| Compound | System | Theory | Remark | Result |
|---|---|---|---|---|
| Fe at the Σ19 (116)[1-10] symmetric tilt grain boundary in bcc Mo | one solute atom per 0.61 nm² | RPBE | the same calculation in r2SCAN missed its lab check | lowest segregation energy, referenced to a substitutional site in bulk Mo (negative values favour segregation) -1.11 eV |
| manganese at the coincidence-lattice interface of molybdenum (110) with the nitrogen-terminated (111) face of TiN | one solute per 0.98 nm² of interface, lattice-matched at 14:13 surface cells with a 0.8° twist, mismatch strain of 0.2% and -2.7% taken up by TiN | r2SCAN | not checked against measurements; an idealized interface, with no sites tried inside the TiN | lowest segregation energy, referenced to a substitutional site in bulk Mo (negative values favour segregation) -0.33 eV |
| Pd at the Mo/β-Si3N4 coincidence phase boundary, (110) plane of Mo against (0001) plane of β-Si3N4 | one solute per 1.05 nm² of interface, lattice-matched at 15:2 surface cells with a 19.5° twist, mismatch strain of 3.6% and 1.5% taken up by Si3N4 | PBEsol | not checked against measurements; an idealized interface, with no sites tried inside the Si3N4 | lowest segregation energy, referenced to a substitutional site in bulk Mo (negative values favour segregation) -1.62 eV |
| Ag at the coincidence interface of Mo(110) with Ti(0001) | most stable interstitial site, one solute atom per 1.05 nm², matched at 15:14 surface cells, rotated by 0.4°, Ti strained by 1.4% and -0.6% | r2SCAN | not checked against measurements; an idealized interface, with no sites tried inside the Ti; the partner has distorted; an atom of the other material was displaced | solute segregation energy, referenced to a substitutional site in bulk Mo (negative values favour segregation) -1.89 eV |
| Ar at the coincidence interface of Mo(110) with bcc Ta(110) | one solute atom per 0.63 nm², matched at 9:8 surface cells, rotated by 19.5°, Ta strained by 1.1% and 1.1% | RPBE | not checked against measurements; an idealized interface, with no sites tried inside the Ta; an atom of the conductor has entered the other material | lowest segregation energy, referenced to a substitutional site in bulk Mo (negative values favour segregation) -1.10 eV |
| Ti at the Mo(110)/bilayer graphene coincidence interface | area per solute 1.12 nm², commensurate at 16:22 surface cells, twist angle of 6.2°, in-plane strains of -0.1% and -2.6% in the graphene | RPBE+D4 | not checked against measurements; an idealized interface, with no sites tried inside the graphene; its dispersion energy is unsure; its electronic state is unsure | lowest segregation energy, referenced to a substitutional site in bulk Mo (negative values favour segregation) -0.19 eV |